First-principles data

When an O atom (bonded to 2 Ga and 1 Zn at 1.83 to 1.90 Å) in amorphous InGaZnO4 of low density (4.75 g/cm³) (defect-free, quenched sample 8) is calculated with r2SCAN (remark: such values missed their lab check; a learned potential made the glass; the sign means little, as η is near 1), the ¹⁷O C_Q is 5.44 MHz and the quadrupole asymmetry parameter η is 0.93.